Simulation summary

## La6SbAs3Te2 (space group #12)
r2SCAN+rVV10 results
states at the Fermi level per eV per atom of its element (Te 5s): 0.002
states at the Fermi level per eV per atom of its element (Te 5p): 0.065

## Li3MoO4 (space group Pmmn)
r2SCAN+U shifted to the HSE06 gap results
refractive index at long wavelengths: 2.07
electronic permittivity: 4.30
refractive index at 589 nm: 1.99
birefringence at long wavelengths: 0.081
birefringence at 589 nm: 0.394
onset of direct absorption at 1 per μm: 1.43 eV